Calculated properties

HfZrO4 (Pc), W on Hf's site next to interstitial H, polar orthorhombic phase, Hf and Zr in alternate (001) planes, charge -2, spin 1/2, about C1 symmetry, nucleus: Zr with 7 O at 2.05 to 2.22 Å, 3.44 Å from the atom with the most spin | DFT-HSE06 (remark: not checked against measurements) | e²qQ/h (⁹¹Zr) -14.1 MHz | EFG asymmetry (V_xx − V_yy)/V_zz 0.29
baddeleyite (ZrO2), pair made of Nb replacing Zr and an interstitial F atom (Nb_Zr–F_i), charge +1, spin 1/2, about C1 symmetry, nucleus: Zr with 7 O at 2.05 to 2.28 Å, 3.03 Å from the atom with the most spin | PBEsol on HSE06 geometries (remark: a lower, rearranged state exists) | e²qQ/h (⁹¹Zr) -20.8 MHz | Voronoi atomic spin population ρ -0.005 electrons